Simulation summary

Calculations on trigonal Si5Ge (P3m1) with DFT-HSE06 yield a calculated bandgap energy of 1.07 eV.
With DFT-HSE06, we obtain for orthorhombic Cu3Si (copper silicide) (Cmmm) a calculated bandgap energy of 0.00 eV.
Calculations on rhombohedral Mg2Zn3S4Te (R3m) with DFT-HSE06 yield a calculated bandgap energy of 1.17 eV.
Calculations on orthorhombic GeSiO4 (Cmmm) (+2% equibiaxial strain in (001), other strain components zero) with DFT-PBEsol yield a calculated bandgap energy of 2.61 eV.
Calculations on rhombohedral AuLiF6 (gold lithium fluoride) (R-3) (same cell size and shape as AuAgF6) with DFT-HSE06 yield a calculated bandgap energy of 4.12 eV.
With DFT-r2SCAN, we obtain for monoclinic Al2Ga2GeSb2Te (C2) a calculated bandgap energy of 0.98 eV.
With DFT-HSE06, we obtain for Sr2RuZnO6 (C2/m) (remark: doubtful) a calculated bandgap energy of 0.68 eV.
With MGGAC, we obtain for monoclinic GaAl2N2As (Cm) a calculated bandgap energy of 0.19 eV.
With HISS, we obtain for hexagonal Ti2Si (titanium silicide) (P63/mmc) a calculated bandgap energy of 0.00 eV.
With r2SCAN+D3(BJ), we obtain for GeInSbSe (P3m1) (on the lattice of GeGaSbSe) a calculated bandgap energy of 0.31 eV.
Calculations on monoclinic SrMg3SnN4 (strontium magnesium tin nitride) (Cm) (+0.75% (001) biaxial strain) with DD-r2SCANH yield a calculated bandgap energy of 2.62 eV.
Calculations on tetragonal Y-Mo-Al compound Y4MoAl3 (I4/mmm) (same cell size and shape as Sc4MoAl3) with DFT (LDA) yield a calculated bandgap energy of 0.00 eV.